{"formula": "InGaZnO4 in the amorphous phase", "case": "Zn atom (with a share of the trapped electrons; neighbours O at 1.96 and 2.00 Å; nearest metal Ga at 2.49 Å; 1.65 Å from the defect) at an O vacancy (charge 0; the missing O was bonded to 2 Ga and 2 Zn; nearest metals Ga at 1.4 Å, Zn at 1.6 Å, Zn at 2.3 Å, Ga at 2.4 Å and Zn at 3.5 Å)", "xc": "r²SCAN", "remark": "such values missed their lab check; a learned potential made the glass", "C_Q (e²qQ/h) of ⁶⁷Zn [MHz]": 37.7, "asymmetry parameter η of the electric field gradient tensor": 0.68}